DFT results

Crystal  Space group  System  Method  Remark  Result
zinc-blende GaAs  F-43m  Te on As's site next to a vacancy of Ga, charge -1, spin 1/2, about Cs symmetry, nucleus: Ga with 4 As at 2.44 to 2.49 Å, 5.95 Å from the atom with the most spin, mean of 2 alike  HSE06  sensitive to the k-mesh  net spin on the atom (in its Voronoi cell) 0.017 electrons; net s spin on the atom (in its PAW sphere) 0.002 electrons; net p spin on the atom (in its PAW sphere) 0.013 electrons; net d spin on the atom (in its PAW sphere) 0.002 electrons
pyridine adsorbed on GaN(0001), with H on three in four of the top Ga atoms  -  coverage 0.95 per nm², intact  r²SCAN+rVV10  the slab has an unscreened polarization field; at best metastable, as a reacted form is lower in r2SCAN+rVV10; a bond of the surface opens  deformation energy of the surface 0.53 eV; deformation energy of the adsorbate 0.03 eV; interaction energy of the deformed adsorbate and surface -2.27 eV; nonlocal dispersion term of the adsorption energy -0.37 eV
the product complex of the gas-phase ligand exchange WH3(O)F + SiH4 → WH4(O) + SiH3F  -  singlet  r²SCAN-D4//ωB97X-D3(BJ) (ωB97X-V for some structures)  not checked against measurements  enthalpy at 298 K relative to the separated reactants -32.0 kJ/mol
α-Al2O3  R-3c  Mg on Al's site next to Zn on Al's site, charge 0, spin 1, about C1 symmetry, nucleus: O with 3 Al at 1.87 to 2.00 Å and 1 Zn at 2.05 Å, 2.63 Å from the atom with the most spin  PBEsol on HSE06 geometries  -  isotropic ¹⁷O hyperfine coupling a -7.88 MHz; axial ¹⁷O hyperfine coupling b (A∥ = a + 2b) -13.2 MHz; net spin on the atom (in its Voronoi cell) 0.164 electrons
HfZrO4  Pc  Al on Zr's site next to Y on Zr's site, an ordered alloy, in its lowest form at each charge  DD-r²SCAN  the pair may not be bound; not checked against measurements  lowest principal value of the elastic dipole (positive if it expands the crystal) (charge -2, Fermi level at the valence band top) -0.5 eV; middle principal value of the elastic dipole (positive if it expands the crystal) (charge -2, Fermi level at the valence band top) 2.8 eV; highest principal value of the elastic dipole (positive if it expands the crystal) (charge -2, Fermi level at the valence band top) 15.9 eV
Au_i in amorphous HfSiO4  -  charge +2, mean over cells' lowest sites  r2SCAN  a learned potential made the glass  Bader charge of Au 1.00 e; net spin moment 1 μB
CoCl on Co/Si-terminated CoSi(100) in the presence of preadsorbed N(CH3)2 (3.4 × 10¹⁴ cm⁻²)  -  1.17 nm² cell  optB88-vdW//rev-vdW-DF2  the same calculation in rev-vdW-DF2 missed its lab check on clean surfaces  formation energy (against Co(s), HCl(g) and H2(g)) -1.26 eV; change in adsorption energy from the clean surface (positive if weaker) -0.35 eV
HfF4(-111)  -  top Hf atom (originally bonded to 6 F) carrying 2 Cl (the surface has 2 F fewer), 1.78 nm² cell  r²SCAN+rVV10  -  Bader charge of the Hf atom 2.72 e; total Bader charge of the ligands -1.19 e; outward displacement of the Hf atom 0.00 Å; length of the Hf atom's shortest bond to the surface 2.06 Å; number of the Hf atom's remaining bonds to the surface 4